Simulation summary

1. α-Al2O3 [R-3c], Os on Al's site, charge +1, spin 1, about C1 symmetry: DD-PBE0 on HSE06 geometries (remark: not fully relaxed) net spin on all the Al atoms 0.03 electrons, net spin on all the O atoms 0.45 electrons, net spin on all the Os atoms 1.52 electrons
2. aluminium nitride, Pd(Al) center, 0 charge state, S = 3/2, near-C3v symmetry: DD-PBE0 on HSE06 geometries net spin on all the Al atoms 0.11 electrons, net spin on all the N atoms 1.47 electrons, net spin on all the Pd atoms 1.42 electrons